Calculated properties

[PBEsol] F6LuY in P2/m, Y-site Hf, 1-in-4 replacement: c-axis lattice parameter = 6.645 angstrom, relative change in volume per atom = -1.626 %